Computed values

At the PBEsol level, Ag2CuNbO4 (space group P-6m2) (remark: doubtful) shows an electronic density of states near the Fermi level (within about 0.2 eV) of 0.285 states/eV per atom.
According to PBE, a sheet of ReSSe3W has an electronic density of states near the Fermi level (within about 0.2 eV) of 0.409 states/eV per atom.
At the r2SCAN level, Heusler MnPd2Sb (space group Fm-3m) shows an electronic density of states near the Fermi level (within about 0.2 eV) of 0.335 states/eV per atom, a mean Fermi velocity ⟨vF⟩ of 6.797 10⁵ m/s, a spin polarization near the Fermi level of -8.22 %, a G_VRH of 16.20 GPa, an aggregate Young's modulus Y (VRH) of 46.66 GPa and a stiffness matrix element C11 of 131.6 GPa.
At the PW91 level, CCrSiTi (space group R3m, No. 160) (under 6 GPa) shows an electronic density of states near the Fermi level (within about 0.2 eV) of 0.934 states/eV per atom and a mean Fermi velocity ⟨vF⟩ of 2.329 10⁵ m/s.
At the LDA level, PtInAl (space group F-43m) shows an electronic density of states near the Fermi level (within about 0.2 eV) of 0.374 states/eV per atom, a mean Fermi velocity ⟨vF⟩ of 11.03 10⁵ m/s, a G_VRH of 29.87 GPa, an aggregate Young's modulus Y (VRH) of 83.30 GPa, a stiffness matrix element C11 of 172.4 GPa and a stiffness matrix element C12 of 111.3 GPa.
According to PBE, GaO3Ti (space group Pm-3m, No. 221) has an electronic density of states near the Fermi level (within about 0.2 eV) of 0.351 states/eV per atom.
According to r2SCAN, orthorhombic B2Ru (uniaxial [001] strain of -1%) has an electronic density of states near the Fermi level (within about 0.2 eV) of 0.192 states/eV per atom, a strain energy Es of 1.858 meV per atom and a σ (uniaxial, tension positive) of -6.838 GPa.
At the rev-vdW-DF2 level, Cd2ISb (space group R-3m, No. 166) shows an electronic density of states near the Fermi level (within about 0.2 eV) of 0.306 states/eV per atom and a mean Fermi velocity ⟨vF⟩ of 6.916 10⁵ m/s.
At the AM05 level, IrLa2Pd3Si4 (space group P4mm, No. 99) (in the La2Pd3IrGe4 lattice) shows an electronic density of states near the Fermi level (within about 0.2 eV) of 0.580 states/eV per atom.
According to LDA, CdNiSn8 (space group C222, No. 21) has an electronic density of states near the Fermi level (within about 0.2 eV) of 0.478 states/eV per atom.
At the PBEsol level, BaNi2P2 (space group I4/mmm, No. 139) (biaxially strained by +1% in the (001) plane) shows an electronic density of states near the Fermi level (within about 0.2 eV) of 0.724 states/eV per atom, a strain energy Es of 1.155 meV per atom and a ⟨σ∥⟩ (tension positive) of 1.042 GPa.
At the PBE level, C2Co3Hf (space group P6/mmm, No. 191) (in the HfCo3B2 lattice) shows an electronic density of states near the Fermi level (within about 0.2 eV) of 0.677 states/eV per atom and a maximum atom-resolved spin moment of 0.000 Bohr magnetons.
At the PW91 level, Si2Sn (space group I4_1/amd, No. 141) (remark: doubtful) shows an electronic density of states near the Fermi level (within about 0.2 eV) of 0.338 states/eV per atom.
At the rSCAN level, MnN2Na4S (space group P4/mmm, No. 123) shows an electronic density of states near the Fermi level (within about 0.2 eV) of 0.239 states/eV per atom.
At the r2SCAN level, rock-salt ScS (space group Fm-3m) (+0.75% biaxial strain in the (110) plane) shows an electronic density of states near the Fermi level (within about 0.2 eV) of 0.523 states/eV per atom, a mean Fermi velocity ⟨vF⟩ of 7.358 10⁵ m/s, a strain energy Es of 1.016 meV per atom and a ⟨σ∥⟩ (tension positive) of 1.427 GPa.
According to AM05, Re7Ta3 (space group P3m1, No. 156) has an electronic density of states near the Fermi level (within about 0.2 eV) of 0.909 states/eV per atom.
According to LDA, Fe2PtNi (space group P2/m) (+1.5% uniaxial strain along [010]) has an electronic density of states near the Fermi level (within about 0.2 eV) of 0.980 states/eV per atom, a spin polarization near the Fermi level of -47.44 % and a maximum atom-resolved spin moment of 2.760 Bohr magnetons.
According to r2SCAN, ordered W0.4Mo0.6 (space group C2/m, No. 12) has an electronic density of states near the Fermi level (within about 0.2 eV) of 0.502 states/eV per atom.
According to r2SCAN, Ge2NbSi2Ti (space group C2, No. 5) has an electronic density of states near the Fermi level (within about 0.2 eV) of 0.261 states/eV per atom.
At the PBEsol level, MoSi4Ti3 (space group Pmmm, No. 47) (biaxially strained by -0.75% in the (010) plane) shows an electronic density of states near the Fermi level (within about 0.2 eV) of 0.607 states/eV per atom, a strain energy Es of 1.793 meV per atom and a ⟨σ∥⟩ (tension positive) of -2.503 GPa.
At the PBEsol level, BaPd2CSe (space group P4mm) (+2% biaxial strain in the (100) plane) shows an electronic density of states near the Fermi level (within about 0.2 eV) of 0.371 states/eV per atom, a strain energy Es of 4.265 meV per atom and a ⟨σ∥⟩ (tension positive) of 1.991 GPa.
At the LDA level, MoRu (space group P-6m2, No. 187) (in the RuIr lattice) shows an electronic density of states near the Fermi level (within about 0.2 eV) of 0.874 states/eV per atom, a mean Fermi velocity ⟨vF⟩ of 5.332 10⁵ m/s, an isotropically averaged Drude plasma energy of 7.754 eV, a bare in-plane plasma frequency ωp,ab of 8.073 eV, a free-carrier plasma energy in the c direction of 7.071 eV and a direction-averaged resistivity scaling figure of merit (ρ0λ) of 5.415 10⁻¹⁶ Ω m².
At the PBEsol level, AsGa2In2N3 (space group R3m, No. 160) shows an electronic density of states near the Fermi level (within about 0.2 eV) of 0.182 states/eV per atom.
At the PBE level, InLuPd (space group P-62m, No. 189) (biaxially strained by +2% in the (0001) plane) shows an electronic density of states near the Fermi level (within about 0.2 eV) of 0.644 states/eV per atom.